diamond (carbon), substitutional Cd dopant, charge +1, spin 3/2, about Td symmetry, nucleus: Cd with 12 C at 1.92 to 2.58 Å, part of the defect, 1.92 Å from the atom with the most spin | r²SCAN on HSE06 geometries (remark: the isotropic part lacks core polarization) | A_iso(¹¹¹Cd): 442 MHz | axial hyperfine parameter b of ¹¹¹Cd (defined by A∥ = a + 2b): 0.00 MHz
beta-silicon nitride, Cd on the Si site, charge 0, spin 1, about Cs symmetry, nucleus: Cd with 4 N at 2.03 to 2.13 Å, part of the defect, 2.1 Å from the atom with the most spin | DFT-HSE06 (remark: the isotropic part lacks core polarization) | A_iso(¹¹¹Cd): 129 MHz | axial hyperfine parameter b of ¹¹¹Cd (defined by A∥ = a + 2b): -7.08 MHz
rutile tin dioxide in #136, Cd on the Sn site, charge 0, spin 1, about D2h symmetry, nucleus: Cd with 6 O at 2.12 to 2.15 Å, part of the defect, 2.15 Å from the atom with the most spin | PBEsol on HSE06 geometries (remark: the isotropic part lacks core polarization) | A_iso(¹¹¹Cd): 190 MHz | axial hyperfine parameter b of ¹¹¹Cd (defined by A∥ = a + 2b): 4.72 MHz